Computed values

asymmetric 27.8° grain boundary (2 -8 7)/(-10 4 1) (Σ13) in CsCl-type IrAl / r2SCAN / r_max of the interstitial voids (to the nearest nucleus) 2.36 Å
gas-phase ion-pair dissociation e⁻ + SnClI₂ → SnI₂⁺ (rearranged) + Cl⁻ + e⁻ / r²SCAN-D4//ωB97X-D3(BJ) (remark: not checked against measurements) / thermochemical threshold Eth(0 K) 7.35 eV
O2 adsorbed on bare Pt(111), coverage 0.94 per nm², intact / r²SCAN+rVV10 (remark: the program warned about an electronic state) / E_def(surface) 0.34 eV / E_def(adsorbate) 0.88 eV / ΔE_int of the deformed adsorbate and slab -1.99 eV / nonlocal dispersion contribution to the adsorption energy -0.21 eV / ΔZPVE upon adsorption 0.05 eV / maximum adsorbate vibrational wavenumber (harmonic approximation) 797 cm^-1
gas-phase reaction vtms → SiH(CH3)3 + C2H2, vtms: vinyltrimethylsilane, SiC5H12 / RPBE//PBE0-D3(BJ) (remark: not checked against measurements) / molar enthalpy of reaction at 298 K 160.2 kJ mol⁻¹
adsorbate-free (100) surface of Si₀.₅Ge₀.₅ with p(2×2)-ordered tilted dimers, C atom (in C2H5; bonded to 2 H and C, and to Si of the surface) of reacted AlEt3 (split into C4H10Al (on Ge) and C2H5 (on Si)), coverage 0.82 per nm² / PBEsol ΔSCF on r²SCAN+rVV10 geometries (remark: its lab check passed, but had no case like this; one random arrangement of the alloy; other products may be lower) / C 1s BE (vs. E_vac of the adsorbate-free surface, one-point calibration to experiment) 288.85 eV
unsupported (101) thin film of I41/amd anatase TiO₂ with a thickness of 4 metal-atom layers, 2×1 cell, with 2 × (O replaced by NH) on each face per 39 Å² cell / one-shot HSE06 on r²SCAN+rVV10 orbitals and geometries (remark: not checked against measurements; sensitive to the arrangement of H; one-shot gaps come out too wide in this compound; the k-mesh can miss a band edge) / electron affinity averaged over both surfaces 2.99 eV / calculated E_gap (counting any surface states) 3.77 eV
non-crystalline Ga₂O₃, O atom (neighbours Ga at 1.95 Å (which has 3 O), Ga at 1.97 Å (5 O), Ga at 2.00 Å (4 O), Ga at 2.10 Å (5 O); 2.22 Å from the defect) at an O vacancy (charge 0; the missing O was bonded to 3 Ga; nearest metals Ga at 1.6 Å, Ga at 1.6 Å, Ga at 1.9 Å, Ga at 3.4 Å and Ga at 3.5 Å), 1 eV broadening, energy scale calibrated to ZnO's measured peak / LAK with a full core hole on r²SCAN geometries (remark: such values missed their lab check; a learned potential made the glass) / rising-edge energy at 0.25 Mb in the O K-edge absorption spectrum 532.02 eV / absorption-weighted mean photon energy ⟨E⟩ at the O K edge from 528 to 548 eV 538.93 eV / location of the 1st of 4 maxima in the O K-edge absorption cross-section 534.3 eV / absorption peak position E_peak at the O K edge (peak 2 of 4) 535.9 eV / O K-edge XAS peak energy E_peak (3rd of 4) 538.0 eV / position of the 4th of 4 absorption peaks at the O K edge 541.6 eV
B atom in an interstitial site at the Σ5 (310) symmetric tilt grain boundary with tilt axis [001] in fluorite CoSi₂, one solute atom per 0.89 nm² / PBEsol (remark: not checked against measurements; the fracture surfaces are metastable) / Rice-Wang change in work of separation per solute atom, solute at its most stable site on either fracture surface (negative if embrittling) -0.04 eV
amorphous InGaZnO4 of low density (5.53 g/cm³), O atom (of a hydroxyl; neighbours In at 2.18 Å (which has 5 O), In at 2.30 Å (5 O), In at 2.35 Å (6 O); H at 0.977 Å; 0.98 Å from the defect) at interstitial H (charge +1; as a hydroxyl; nearest metals In at 2.6 Å, In at 2.6 Å, In at 2.7 Å, Ga at 2.8 Å and Ga at 2.8 Å) / r2SCAN (remark: not checked against measurements; a learned potential made the glass; includes a lasting rearrangement of the glass; without the cell's charged background, about 0.2 eV higher per unit of positive charge; with the core hole its sign may differ) / O 1s binding energy shift without final-state effects, relative to the O average in the defect-free film 0.94 eV / initial-state contribution to the O 1s binding energy shift, referenced to the same atom with no defect present 0.98 eV
Ta (Im-3m), under a constant hydrostatic pressure of 8 GPa, in tension along [111], other stresses relaxed, stress and strain counted from the hydrostatic state / r2SCAN (remark: past the first instability in r2SCAN) / transverse strain perpendicular to the loading direction and to [1-10] at 22.5% tensile strain -6.3 % / transverse strain perpendicular to the loading direction and to [1-10] at 25% tensile strain -6.8 % / transverse strain perpendicular to the loading direction and to [1-10] at 27.5% tensile strain -7.2 % / transverse strain perpendicular to the loading direction and to [1-10] at 30% tensile strain -7.6 % / transverse strain perpendicular to the loading direction and to [1-10] at 32.5% tensile strain -8.1 % / transverse strain perpendicular to the loading direction and to [1-10] at 35% tensile strain -8.5 %
bare W(110), MoOF4 adsorbed on a full inhibitor layer of bis(dimethylamino)dimethylsilane (bound by SiMe2(NMe2)2 → SiC4H12N* + C2H6N*; 1.3 per nm²), 1.48 nm² cell / transition-state theory on r²SCAN+rVV10 (remark: not checked against measurements; with estimated vibrations) / Ea(molecular desorption, 400 °C) in the Arrhenius rate law 1.62 eV / log10(A_des / s⁻¹) for molecular desorption at 400 °C 17.7 / log10 of the rate coefficient for molecular desorption in s⁻¹ at 250 °C 2.0 / log10 of the rate coefficient for molecular desorption in s⁻¹ at 400 °C 5.6 / log10 of the rate coefficient for molecular desorption in s⁻¹ at 550 °C 7.7
Mo(110), with half a layer of O in threefold hollows (2×1), surface Mo atom (bonded to 2 O and 10 Mo, and to N of the adsorbate; 1.1 Å below the adsorbate-free surface's top heavy atom) beside intact adsorbed Hf(NMe2)4, coverage 0.89 per nm² / r²SCAN+rVV10 (remark: partly dissociated, with a bond stretched by over 18%; at best metastable, as a reacted form is lower) / minimum Mo–O bond length 2.06 Å / maximum Mo–O bond length 2.16 Å / minimum Mo–Mo bond length 2.51 Å / length of the longest molybdenum–molybdenum bond 3.24 Å / molybdenum–nitrogen bond distance to the adsorbate 2.47 Å
amorphous Si₃N₄ film surface with NH₂ and NH site densities of 4.3 and 4.3 nm⁻², respectively, reaction [C5H7O2]* + RuCpEt(CO)2 → [C5H7O2]Ru(C5H5)Et(CO)* + CO (RuCpEt(CO)2 = dicarbonyl(cyclopentadienyl)(ethyl)ruthenium) at a full inhibitor layer of acetylacetone (enol) (bound by Hacac + NH2* → C5H7O2* + NH3; 3.4 per nm²), less one molecule per cell,, 1.16 nm² cell, gas at 10 Pa / transition-state theory on optB88-vdW//r²SCAN+rVV10 (remark: not checked against measurements; an unconfirmed saddle; its edge-sharing tetrahedra may be unusually reactive; one patch of a glass that a learned potential made; the slab has a lower form; with estimated vibrations) / log10[k(250 °C)/s⁻¹] for the adsorbed precursor state reacting -12.2
Si dangling bond back-bonded to three O atoms near the SiO₂/Si(110) interface, 4.3 Å into the amorphous SiO2 from interface 2, total charge 0, reaction: Si• + HF → Si-F + H / r²SCAN + harmonic transition-state theory (remark: one path at one site in one model; the released atom ends up bonded, not free; may include a change elsewhere in the stack; the reactants have a lower arrangement; only H's modes are counted, with one too many at the saddle; no tunnelling; not checked against measurements) / kf,H/kf,D at 125 °C 1.5 / kf,H/kf,D at 400 °C 1.3
m-phase HfO₂(010) film between TiN(001) contacts with 3.7 added oxygen atoms per square nanometer, Ti atom (bonded to 1 H at 1.97 Å and 5 N at 2.02 to 2.17 Å; bonded to the added H; 4.1 Å into the electrode from the electrode's outer plane) at interstitial H (2.7 Å into the electrode from the electrode's outer plane) in a stack / PBEsol ΔSCF on r²SCAN geometries (remark: atoms' shifts narrowly missed their lab check; one small model of the interface) / Ti 2p3/2 core-electron binding energy (CEBE) from the Fermi level, with one-line calibration to experiment 455.26 eV / shift in the titanium 2p binding energy from its average in the interior of the electrode in the structure without the defect -0.17 eV / initial-state contribution to the Ti 2p core-level shift relative to the mean line position inside the electrode without the defect -0.18 eV / core-hole relaxation part of the Ti 2p chemical shift with respect to the average line inside the electrode in the pristine structure 0.01 eV
amorphous 1:1:4 indium-gallium-zinc oxide, Zn atom (with a share of the trapped electrons; neighbours O at 1.96 and 1.97 Å; nearest metal Zn at 2.42 Å; 1.66 Å from the defect) at an O vacancy holding one H (charge -1; as H on metal; the missing O was bonded to 4 Zn; nearest metals Zn at 1.5 Å, Zn at 1.7 Å, In at 2.1 Å, Zn at 2.7 Å and Zn at 3.3 Å) / r2SCAN (remark: not checked against measurements; a learned potential made the glass; it may ionize in a larger cell; metals trap two of the electrons, and in HSE06 such forms are almost never as stable as charge +1; without the cell's charged background, about 0.2 eV higher per unit of positive charge; with the core hole its sign may differ) / Zn 1s binding energy shift without final-state effects, relative to the Zn average in the defect-free film 0.56 eV / initial-state contribution to the Zn 1s binding energy shift, referenced to the same atom with no defect present 0.57 eV